First-principles data

amorphous mixed oxide of indium, gallium and zinc in the atomic proportions 1:1:2, O atom (bonded to 2 In, 1 Ga and 1 Zn; 3.72 Å from the defect) at an O vacancy (charge 0; the missing O was bonded to 1 In, 1 Ga and 2 Zn; nearest metals Zn at 1.8 Å, Ga at 2.1 Å, In at 2.5 Å, Zn at 2.6 Å and Zn at 2.9 Å) by r²SCAN (remark: not checked against measurements; a learned potential made the glass; with the core hole its sign may differ) → O 1s binding energy shift in the initial-state approximation, relative to the O mean in the pristine film 0.21 eV, initial-state oxygen 1s core-electron binding energy minus that of the same atom without the defect 0.01 eV
HfZrO4 (Pc), N on O's site next to a vacancy of O, polar orthorhombic phase, Hf and Zr in alternate (001) planes, charge 0, spin 1/2, on the O site with 1 Hf and 2 Zr at a mean 2.11 Å and the O site with 2 Hf and 2 Zr at a mean 2.19 Å, about C1 symmetry, nucleus: Zr with 5 O at 2.04 to 2.26 Å and 1 N at 2.07 Å, 3.93 Å from the atom with the most spin by DD-PBE0 on HSE06 geometries → C_Q(⁹¹Zr) -42.7 MHz, Voronoi atomic spin population ρ 0.137 electrons
F⁻ production by DEA to gas-phase GaFCl₂ with GaCl₂ as the neutral fragment by B2GP-PLYP-D3(BJ)//ωB97X-D3(BJ) (remark: not checked against measurements) → 0 K thermochemical limit for the reaction 1.82 eV
amorphous In-Ga-Zn oxide (In:Ga:Zn = 3:1:2), Zn atom (bonded to 4 O; 3.82 Å from the defect) at an O vacancy (charge +2; the missing O was bonded to 3 In and 1 Zn; nearest metals Zn at 1.9 Å, In at 2.3 Å, In at 2.4 Å, In at 2.6 Å and In at 3.4 Å) by r²SCAN (remark: such values missed their lab check; a learned potential made the glass; includes a lasting rearrangement of the glass) → ⁶⁷Zn C_Q 34.8 MHz, EFG tensor asymmetry 0.24
isolated N⁰–P⁰ atom pair, ΔE = E_pair − ΣE_atom, lowest electronic state identified by scalar-relativistic LDA (remark: not checked against measurements) → E_int at R = 0.8 Å 65.17 eV, E_int at R = 0.9 Å 33.98 eV, E_int at R = 1 Å 14.66 eV, E_int at R = 1.1 Å 3.361 eV, E_int at R = 1.2 Å -2.925 eV, E_int at R = 1.3 Å -6.143 eV
gaseous OsO2F2⁻, doublet, anion of: difluorodioxoosmium by ωB97X-D3(BJ) → net atomic charge of osmium in the Hirshfeld scheme 0.41 e, charge on each oxygen atom by Hirshfeld partitioning -0.35 e, charge on each fluorine atom by Hirshfeld partitioning -0.35 e, Hirshfeld spin density on Os 0.65, spin population (Hirshfeld) of each oxygen atom 0.12, spin population (Hirshfeld) of each fluorine atom 0.05
CO₂ on the (110) surface of tungsten by detailed balance with unit sticking on r2SCAN+rVV10//rev-vdW-DF2 (remark: the same calculation in rev-vdW-DF2 missed its lab check on binding energies) → log10 k_des(200 °C) in s⁻¹ -3.5, log10 k_des(300 °C) in s⁻¹ 0.0, log10 k_des(400 °C) in s⁻¹ 2.4
substitutional Si on the Ti site in the Ti₃AlC(001)/m-HfO₂(001)/Ti₃AlC(001) metal–insulator–metal stack, on a site coordinated to 4 Al + 1 C + 1 O in the electrode plane adjoining interface 1, at an areal concentration of 7.5×10¹³ cm⁻² by LAK (remark: one site in one model; includes another atom's leaving its site; only its sign was checked against measurements) → electron barrier shift (positive for an increase in effective work function) 0.08 eV
Si substituting for Co at the coincidence interface of Si-terminated CoSi2(111) with Ti(0001), one antisite atom in 0.86 nm², cells matched 7:12 at the surfaces, in-plane twist 10.9°, Ti strains -2.2% and -2.2% by r²SCAN (remark: not checked against measurements; an idealized interface, with no sites tried inside the Ti; the partner has distorted; the fracture surfaces are metastable; the host has moments that may be an artifact; the interface was relaxed in a higher electronic state; the conductor would break within itself first) → ΔE_seg (free surface) for an antisite atom moving from a bulk CoSi₂ substitutional site onto the CoSi₂ fracture surface, negative if bound -1.45 eV
gaseous MgCl⁻, singlet, anion of: magnesium monochloride by ωB97X-D3(BJ) → net atomic charge of magnesium in the Hirshfeld scheme -0.44 e, net atomic charge of chlorine in the Hirshfeld scheme -0.56 e
reaction Ru(C2H5)Cp(CO)2* + O* → Ru(cyclo[CCHCHCHCH])(C2H5)(CO)2* + OH* on Ru(10-15) by harmonic transition-state theory on rev-vdW-DF2 (remark: this method missed its lab check on barriers) → log10 of the forward rate constant in s⁻¹ at 200 °C, per site at unit coverages -1.1, log10 of the forward rate constant in s⁻¹ at 300 °C, per site at unit coverages 1.2, log10 of the forward rate constant in s⁻¹ at 400 °C, per site at unit coverages 2.9, log10 of the reverse rate coefficient in s⁻¹ per surface site at 300 °C, for unit coverages of the reacting species -10.2
adsorbate-free Rh (111) facet, C atom (in CH3; bonded to 3 H, and to 3 Rh of the surface; one of 2 alike) of reacted InMe3 (split into CH3In (on Rh) and 2 × CH3 (on Rh)), 1.01 nm⁻² coverage by r2SCAN on r2SCAN+rVV10 geometries (remark: other products may be lower) → ground-state QTAIM charge of C -0.37 e, C Bader charge (core-hole state, incl. hole charge) -1.16 e, Bader electrons gained by the adsorbate upon core-hole creation (overestimates the charge transfer) 0.76
the aqueous oxidation of the Ge-Ge bond of Ge(OH)3-GeH3 (a cluster model of germanium) by H2O2, 3 further explicit waters, etchant at 1 mol/L, multistep oxidation by PBE0-D3(BJ)/SMD//B3LYP-D4 (remark: this method missed its lab check; the change with temperature is unreliable; ωB97M-V's barriers for Ge and SiGe are far above those from measured etch rates) → per-bond log10 TST rate (rate in s⁻¹) for 1 M etchant at T = 80 °C -5.1
one Rh atom on free-standing monolayer 1H-MoTe2 with O in place of one Te of the upper face by rev-vdW-DF2 on r2SCAN+rVV10 geometries (remark: not checked against measurements; a trap on the path costs more to leave; from below, a trap on the path costs more to leave) → through-sheet diffusion barrier from above, starting at the landing site 0.48 eV, through-layer migration barrier for an atom landing on the lower face, relative to its landing site 0.58 eV
RuAl (Pm-3m), Fe on Ru's site at the antiphase boundary on (112), with a shift of 1/2[11-1], after sliding sideways from the ideal structure by r²SCAN (remark: not checked against measurements) → E_seg at the site nearest the fault plane, negative for binding -0.181 eV
amorphous HfO₂ surface with an OH density of 6.7 nm⁻², reaction MoCl5 → MoCl4* + Cl*, in-plane cell area 1.19 nm², pressure of the gas 10 Pa by transition-state theory on optB88-vdW//r2SCAN+rVV10 (remark: r2SCAN+rVV10 missed its lab check on sticking probabilities; one patch of a glass that a learned potential made; other bonds change too) → common logarithm of the rate coefficient for the reverse process (per second) at 250 °C 2.7, log10 of the reactive sticking probability at 250 °C 0.0